First-principles data

[LAK on r2SCAN geometries] a-InGaZnO₄, O atom (bonded to 1 In and 3 Zn; 3.54 Å from the defect) at interstitial H (charge -1; as a hydroxyl; nearest metals Zn at 2.3 Å, In at 2.4 Å, Zn at 2.4 Å, Zn at 2.5 Å and Zn at 2.8 Å) (remark: such values missed their lab check; a learned potential made the glass; it may ionize in a larger cell; metals trap two of the electrons, and in HSE06 such forms are almost never as stable as charge +1; includes a lasting rearrangement of the glass): ¹⁷O quadrupole coupling constant (C_Q) = -2.58 MHz